[Boltzmann equation in r²SCAN] K2Pt(CN)4 (potassium platinocyanide) (Pccn) (remark: relaxed again to a c axis 6% shorter than its try's): average phonon linewidth-to-frequency ratio at room temperature from the Boltzmann transport equation with r2SCAN = 25.87 %
[DFT-r2SCAN] TaGa (P4/mmm): volume per atom = 16 Å³ per atom
[DFT-r2SCAN] HfW7(312) surface (P4/mmm): γ_surf = 3.5 J m⁻²
[r²SCAN+rVV10] Mg2HgZnS4 (I-42m): heat of formation = -1.1 eV per atom